Calculated properties

## CO₂-III
MACE-MPA-0+D3(BJ) (machine-learned potential) results
energy relative to the P42/mnm structure: -0.65 meV/atom

## In₃Rh (Pnma)
optB88-vdW results
remark: doubtful: it includes the strain energy of another functional's geometry
energy relative to the P42/mnm structure: 19.05 meV/atom

## CSe₂ (Pbcn)
PET-OMat-S+D3(BJ) (machine-learned potential) results
energy relative to the P42/mnm structure: -4.42 meV/atom

## wurtzite HgTe
Stillinger-Weber (force field) results
energy relative to the P42/mnm structure: -71.29 meV/atom